Calculated properties

1. AlAsIn2P2 in I-4m2: PBEsol+D3(BJ) theoretical smallest direct gap 0.804 eV
2. Ba4HIN2 in R-3m, +0.75% uniaxial strain along [0001]: DFT-r2SCAN theoretical smallest direct gap 1.461 eV
3. CuGaSe3Zn in Cm: r²SCAN+D4 theoretical smallest direct gap 0.436 eV
4. CoH6La in R-3m, -1.5% biaxial strain in the (0001) plane: DFT (LDA) theoretical smallest direct gap 1.734 eV
5. F2N2Zn in C2/m: DFT (LDA) theoretical smallest direct gap 4.829 eV
6. Al2Mg2S3Te2 in P-3m1: LDA (VWN) theoretical smallest direct gap 2.693 eV
7. BiFTe in P63mc: DFT-HSE06 theoretical smallest direct gap 2.209 eV
8. CaGaOP in P3m1: DFT (LDA) theoretical smallest direct gap 2.222 eV
9. BrC3N in P21/m, on the lattice of C3ClN: HSE06+D3 theoretical smallest direct gap 4.725 eV
10. BiSc3SeTe5 in Cm, -1% biaxial strain in the (100) plane: DFT-HSE06 theoretical smallest direct gap 1.370 eV
11. wurtzite cadmium(II) selenide, +1.5% uniaxial strain along [11-20]: DFT-HSE06 theoretical smallest direct gap 1.533 eV; vs lab value: unstrained CdSe (P63mc): band gap = 1.7 eV (bulk)
12. 8H-ZnS in P63mc, -0.8% biaxial strain in the (11-20) plane: DD-RSH-CAM theoretical smallest direct gap 4.096 eV; vs lab value: unstrained ZnS (8H, P63mc): band gap = 3.83 eV